{"compound": "AuVS2", "space_group": "R-3m", "method": "RPA@r2SCAN", "remark": "doubtful: it includes the strain energy of another functional's geometry", "formation enthalpy [eV/atom]": -0.74}
{"compound": "Rb3CdH5", "space_group": "I4/mcm", "method": "r2SCAN+D4", "mean electronic dielectric constant ε∞": 2.905, "orientationally averaged refractive index in the long-wavelength limit": 1.704, "birefringence Δn (ne − no)": 0.024}
{"compound": "I4BrF3", "space_group": "Imm2", "method": "TPSS", "remark": "doubtful: it includes the strain energy of another functional's geometry", "formation enthalpy [eV/atom]": -0.63}
{"compound": "BaGeP2", "space_group": "I-42d", "method": "SevenNet-0 (machine-learned potential)", "bulk elastic modulus [GPa]": 45}